DFT-HSE06 run on delafossite YCuO2 [R-3m], Bi substituting for Cu, 1 in 13 (remark: doubtful: two programs disagree under PBEsol) finished: largest spin moment on one atom = 0.284 μB
r2SCAN+rVV10 run on CrCuSr2O3S [P4/nmm] finished: largest spin moment on one atom = 2.433 μB